Simulation summary

Crystal; Theory; Remark; Shortest bond from adsorbate Ru to surface Ru [Å]; d_min(C–Ru), adsorbate C to surface Ru [Å]; d_min(O–Ru), adsorbate O to surface Ru [Å]; Longest Ru–C bond in the adsorbed species [Å]; Largest C-C bond length inside the adsorbate [Å]; Length of the C–O bond in the adsorbed state [Å]
Ru(C2H5)Cp(CO) adsorbed on Ru(10-11); rev-vdW-DF2; a bond is so stretched that an adsorbate may be little more than its pieces; 2.48; 2.07; 2.22; 2.10; 1.53; 1.24